{"compound": "clean InAs(110)", "system": "reaction InCH3(g) → InCH3* (adsorption of a growth species), 1.57 nm² cell", "method": "HSE06-D3(BJ)//r2SCAN+rVV10", "remark": "not checked against measurements", "adsorption energy (negative if bound) [eV]": -1.85}
{"compound": "N diffusion into the Al-terminated Al3Ta(110) surface", "system": "3 N adatoms per cell (4.3 per nm²), the least tightly bound one going from its lowest-energy adsorbed state to its lowest-energy absorbed state up to 2.15 Å deep, the rest staying on the surface", "method": "BEEF-vdW + harmonic transition-state theory on rescaled rev-vdW-DF2 geometries and vibrations", "remark": "not checked against measurements", "log10 of the rate constant in s⁻¹ (200 °C)": 1.0, "log10 of the rate constant in s⁻¹ (300 °C)": 3.1, "log10 of the rate constant in s⁻¹ (400 °C)": 4.6}
{"compound": "amorphous multicomponent oxide with In, Ga and Zn cations in a mole ratio of 1:1:2", "system": "O atom (neighbours Zn at 1.91 Å (which has 4 O), Zn at 1.93 Å (4 O), In at 2.06 Å (5 O)), pristine, quenched model 7", "method": "LAK ΔSCF on r2SCAN geometries", "remark": "not checked against measurements; a learned potential made the glass", "core-level O 1s binding-energy shift (relative to its element's mean in the defect-free film) [eV]": -0.38}
{"compound": "amorphous InGaZnO4", "system": "O atom (of a hydroxyl; neighbours In at 2.05 Å (which has 6 O), In at 2.12 Å (6 O); H at 0.978 Å; 0.98 Å from the defect) at interstitial H (charge +1; as a hydroxyl; nearest metals Ga at 2.3 Å, In at 2.5 Å, Zn at 2.5 Å, In at 2.8 Å and In at 3.4 Å), 1 eV broadening, energy scale calibrated to ZnO's measured peak", "method": "LAK with a full core hole on r2SCAN geometries", "remark": "not checked against measurements; a learned potential made the glass; includes a lasting rearrangement of the glass", "peak cross-section of the O K-edge absorption (1st of 2 peaks) [Mb]": 0.79, "peak cross-section of the O K-edge absorption (2nd of 2 peaks) [Mb]": 1.19}
{"compound": "an N dangling bond (backed by two Si) near the interface of SiO2 on Si3N4 (model 2)", "system": "1.6 Å into the amorphous Si3N4 from interface 2", "method": "HSE", "remark": "one site in one model; this method missed its lab check", "transition level above valence band of amorphous Si3N4 (0/-1) [eV]": 1.10}
{"compound": "SiHMe3 adsorbed on bare bixbyite Y2O3(111)", "system": "not dissociated, surface concentration 0.52E14 cm-2", "method": "rev-vdW-DF2//r2SCAN+rVV10", "remark": "not checked against measurements; at best metastable, as a reacted form is lower in r2SCAN+rVV10", "adsorption energy (negative if bound) [eV]": -0.78}
{"compound": "Ru(chd)(CO)3* → Ru(cyclo[CH2CHCHCHCHCH])(CO)3* + H* (chd = 1,3-cyclohexadiene) on Ru(10-15) with a preadsorbed CO layer of 5.9 per nm²", "system": "1.69 nm² cell, chd: 1,3-cyclohexadiene", "method": "RPBE//rev-vdW-DF2", "remark": "the barrier may be far too high, as the path may not begin at the reactant's lowest pose", "activation barrier from the adsorbed reactant [eV]": 2.26}
{"compound": "hexagonal Ti3SiC2", "space_group": "P63/mmc, #194", "system": "Mo diffusing interstitially", "method": "optB86b-vdW on r2SCAN geometries", "remark": "not checked against measurements", "migration barrier (within the (001) plane) [eV]": 0.64, "solution energy at the highest saddle (against bulk Mo) [eV]": 2.94}
{"compound": "a rearranged form of fluorinated hexagonal La2O3(0001), with F, after adsorbing 3.3 HF per nm²", "system": "1.20 nm² cell", "method": "r2SCAN+rVV10", "remark": "a rebuilt layer, which a real surface needn't reach; from a provisional projection", "mean ICOHP of the intact back bonds to F, O before the modification (surface La bonded to 1 F of the added atoms) [eV]": -3.09, "mean ICOHP of the intact back bonds to F, O after the modification (surface La bonded to 1 F of the added atoms) [eV]": -2.99}
{"compound": "transition state for the insertion reaction SiH(CH3)3 + SiCl2 → CH3SiH(CH3)SiCl2CH3 in the gas phase", "system": "singlet PES", "method": "ωB97X-D3(BJ)", "Si-C distance (breaking bond) [Å]": 2.21, "Si-C Mayer bond order (breaking bond)": 0.52, "Si-Si distance (forming bond) [Å]": 2.38, "Si-Si Mayer bond order (forming bond)": 0.67, "Si-C distance (forming bond) [Å]": 2.14, "Si-C Mayer bond order (forming bond)": 0.65}
{"compound": "zinc-blende ZnSe", "space_group": "F-43m", "system": "interstitial H next to interstitial H, charge 0", "method": "r²SCAN", "remark": "such values missed their lab check, which had only other elements", "initial-state Zn 2p binding-energy shift from the perfect crystal (mean over 4 atoms 2.5 Å from the defect's centre) [eV]": -0.01, "initial-state Se 3d binding-energy shift from the perfect crystal (mean over 6 atoms 2.9 Å from the defect's centre) [eV]": -0.04, "initial-state Zn 2p binding-energy shift from the perfect crystal (mean over 6 atoms 4.7 Å from the defect's centre) [eV]": -0.01, "initial-state Se 3d binding-energy shift from the perfect crystal (mean over 2 atoms 4.9 Å from the defect's centre) [eV]": 0.02}
{"compound": "OH/H-terminated AlN(10-10) surface, with one OH atop every topmost Al and one H atop every topmost N", "system": "recoil ejection of Al(OH) from the surface, center-of-mass impulse on Al(OH) along the outward normal, with its Al atom 2.16 Å below the highest atom and 3 Al-N bonds to the substrate, cell area 0.93 nm², T = 0 K", "method": "r2SCAN molecular dynamics", "remark": "not checked against measurements; the threshold for a recoil of one of its atoms alone could be quite different", "threshold recoil energy [eV]": 15.2, "ratio of the threshold recoil energy to the frozen-atom removal energy": 1.55}
{"compound": "dangling bond on an In atom bonded to two P and one O, close to the interface of In-terminated InP(001) with HfO2", "system": "0.9 Å into the InP from interface 2, the lower cation-terminated (001) face of InP against HfO2, total charge 0, reaction: In-H → bare In + H in a nearby bond", "method": "RPBE + transition-state theory with a kT/h prefactor", "remark": "one path at one site in one model; the bonds that change differ from those named; not checked against measurements", "log10 of the zero-point-corrected forward rate per second (at 125 °C)": -6.2, "log10 of the zero-point-corrected forward rate per second (at 400 °C)": 1.8}
{"compound": "tetragonal TaP", "space_group": "I41md, #109", "system": "freestanding 1.14-nm-thick (001)-oriented thin film, asymmetric slab of 8 atomic layers, ordered F adlayer (9 atoms/nm²) on the Ta-terminated top surface", "method": "r²SCAN", "height of F above the film's highest atom [Å]": 1.43, "shortest distance from adsorbed F to Ta [Å]": 2.20}
{"compound": "hexagonal Ti", "space_group": "P63/mmc, #194", "system": "Rh diffusing interstitially", "method": "PBEsol on r2SCAN geometries", "remark": "not checked against measurements", "solution energy at the highest saddle (against bulk Rh) [eV]": 0.87}
{"compound": "cubic GaAs", "space_group": "F-43m, #216", "system": "Sn_Ga substitutional defect in the Ga core of a 60° full dislocation, Burgers vector 1/2⟨110⟩, line along ⟨110⟩, glide plane (111), core structure: glide set, with a 5/7 ring and a single period, one defect per 16.0 Å of line", "method": "r²SCAN", "distance from Sn to its nearest atom (at the core, charge -1) [Å]": 2.57, "Löwdin charge of Sn (at the core, charge -1) [e]": 0.26, "distance of its best site from the core's centre (charge -1) [Å]": 0.9, "excess Voronoi volume of its best site in the clean core (charge -1) [%]": 16.6}